When a free-standing (011) film of 3 cation layers cut from monoclinic (P21/c) Hf0.5Zr0.5O2 (Hf and Zr in alternate planes, bare) is calculated with one-shot HSE06 on r2SCAN+rVV10 orbitals and geometries (remark: not checked against measurements; the k-mesh can miss a band edge), the ionization potential (IP) at the face with the higher vacuum level is 8.00 eV, the IE (lower-E_vac face) is 7.26 eV, the higher-vacuum-level-side electron affinity is 3.04 eV, the lower-vacuum-level-side electron affinity is 2.29 eV and the theoretical band gap (counting any surface states) is 4.97 eV. We ran one-shot HSE06 on r2SCAN+rVV10 orbitals and geometries on a vacuum-separated ZrO2 (100) slab containing 4 cation planes and constructed from the non-centrosymmetric orthorhombic structure (space group Pca2_1) (polar axis c, bare) (remark: this method missed its lab check; it may have no barrier to the lower form; only metastable; the k-mesh can miss a band edge) and found that its depth of the bulk valence band maximum below the higher of the two surface vacuum levels is 8.80 eV and its IE from the bulk valence band edge (lower-E_vac face) is 8.45 eV. When a vacuum-separated HfO2 (111) slab containing 5 cation planes and constructed from the non-centrosymmetric orthorhombic structure (space group Pca2_1) (polar axis c, 1×2 cell, with 1 × (F⁻ added on the positive face and O replaced by F on the negative face) per 90 Å² cell) is calculated with r2SCAN+rVV10 (remark: not checked against measurements; the k-mesh can miss a band edge), the ionisation potential at the positive polar surface is 6.42 eV, the E_vac − E_VBM at the negative polar surface is 7.12 eV, the electron affinity (EA) on the face with positive polarisation charge is 2.57 eV, the electron affinity (EA) on the face with negative polarisation charge is 3.28 eV and the theoretical band gap (counting any surface states) is 3.84 eV.